compound	symmetry	method	result	experimental value
ZrFeRu2B4	P-6m2, No. 187	DFT-r2SCAN	K0 212 GPa	-
Mg5Cd2Fe2S10	P-3m1, No. 164	r²SCAN+rVV10	K0 59 GPa	-
MnCoB2	Pmc21, No. 26	DFT-r2SCAN	K0 256 GPa	-
Mg2RhH4	Immm	DFT-r2SCAN	ΔEf -0.36 eV/atom	-
Ti2Ge3SiF18	P-1, No. 2	DFT-r2SCAN	cell volume per atom 16.8 Å3/atom	-
gallium orthoborate	C2/m, No. 12	DFT-r2SCAN	ΔEf -2.21 eV/atom	-
gallium monoselenide	C2/m, No. 12	vdW-DF-cx	theoretical density 5.26 g/cm^3; ΔE vs. competing phases 63 meV/atom	GaSe (phase not stated): density 5040 kg/m³
Zn2FeScO5	Pc	r²SCAN+U	cell volume per atom 11.6 Å3/atom	-